Computed values

With r2SCAN+U, we obtain for ZnV2O4 in P1 a nearest-neighbour V–O distance of 1.90 Å and a nearest-neighbour Zn–O distance of 1.96 Å.

With r²SCAN, we obtain for PtMg6 in Cmcm a shear modulus of 30.6 GPa, a Young's modulus E of 77.7 GPa, a lateral contraction ratio ν of 0.27, a volumetric mass density of 3.96 g/cc, a bulk modulus of 56.0 GPa and a universal anisotropy index A^U of 0.32.